{"formula": "bare, unpassivated (-111) surface of the monoclinic polymorph of HfO2", "case": "O atom (in C4H9O; bonded to C, and to Hf of the surface) of reacted tBuOH (split into C4H9O (on Hf) and H (on O)), adsorption density 0.76 nm⁻²", "xc": "PBEsol ΔSCF on r2SCAN+rVV10 geometries", "remark": "its lab check passed, but had no case like this; other products may be lower", "core-level O 1s binding energy (from the vacuum level of the adsorbate-free surface, calibrated to one measured line) [eV]": 535.75, "core-level O 1s binding-energy shift (relative to the substrate's own line) [eV]": 0.10}
{"formula": "amorphous SiO2 with 4.1 OH per nm²", "case": "O atom (bonded to C and Hf; accepting an H bond from O; one of 4 alike) of intact adsorbed Hf(OiPr)4, coverage 0.34 per nm²", "xc": "HSE06 ΔSCF on r2SCAN+rVV10 geometries", "remark": "its lab check passed, but had no case like this; one small patch, and a learned potential made the glass; the surface is metastable, as it has a lower form; at best metastable, as a reacted form is lower", "core-level O 1s binding energy (from the vacuum level of the adsorbate-free surface, calibrated to one measured line) [eV]": 536.32, "core-level O 1s binding-energy shift (relative to the substrate's own line) [eV]": -1.85}
{"formula": "chlorinated α-Al2O3(0001), with 5.1 terminal Cl and 5.1 bridging OH per nm²", "case": "surface O atom (bonded to 2 Al, and to Si of the adsorbate; 2.0 Å below the adsorbate-free surface's top heavy atom) beside the adsorbed product of the step O-H* + SiH(NMe2)3 → O-SiH(NMe2)2* + HNMe2, coverage 0.73 per nm²", "xc": "PBEsol ΔSCF on r2SCAN+rVV10 geometries", "remark": "its lab check passed, but had no case like this; the product may have lower forms", "core-level O 1s binding energy (from the vacuum level of the adsorbate-free surface, calibrated to one measured line) [eV]": 539.04, "core-level O 1s binding-energy shift (relative to the substrate's own line) [eV]": 0.99}